Task: estimate the rev-vdW-DF2 result for Si₂H₆ adsorbed on Rh(111) already carrying 11.9 F adatoms per square nanometre (slab cell with a surface area of 1.01 nm²) (remark: an adsorbed state may be short-lived; it may split as it lands).
Answer: nearest surface Rh distance from adsorbate Si 2.48 Å, nearest surface Rh distance from adsorbate H 1.66 Å, length of the longest Si-H bond within the adsorbed species 1.71 Å and intra-adsorbate Si–Si bond length 2.39 Å

Q: What does rev-vdW-DF2 give for atomic Si adsorbed on Si-terminated MnP-type RhSi(011) (axes b < a < c) precovered with 13.9 F per nm² (slab cell with a surface area of 1.58 nm²) (remark: the surface itself rearranges; the layer rearranges into a lower form than its reference; the layer has a lower arrangement that the search missed; the search may have missed a lower arrangement of the layer; may include a further rebuilding of the surface; the layer is metastable)?
A: The nearest surface Rh distance from adsorbate Si is 2.33 Å and the nearest-neighbor distance from adsorbate Si to surface Si is 2.45 Å.